{"formula": "intermetallic ScAu2 (100)", "sg": "I4/mmm, #139", "case": "5.3 Å thick film", "xc": "r2SCAN", "remark": "doubtful: it includes the strain energy of another functional's geometry", "surface energy per unit area [J m⁻²]": 1.74}